DFT results

crystal, case, functional, remark, binding energy E_b of the nitrogen 1s level with respect to the vacuum level of the surface without adsorbates (calibrated to one measured line) [eV], ΔBE(N 1s) vs. the substrate peak [eV]
β-Si3N4(0001) surface with 6.0 NH2 and 6.0 NH groups per nm², "N atom (in Cl5H5HfN3Si2; bonded to 2 H and Hf; accepting an H bond from N) of the adsorbed product of the step Hf-N-H* + Si2Cl6 → Hf-N-Si(SiCl3)Cl2* + HCl (earlier: HfCl4 binds at N-H and loses Cl as HCl, then NH3 replaces the grafted group's Cl with NH2, releasing HCl (three times); SiCl3 = trichlorosilyl), adsorption density 0.67 nm⁻²", HSE06 ΔSCF on r²SCAN+rVV10 geometries, "its lab check passed, but had no case like this; the product may have lower forms", 401.25, 0.81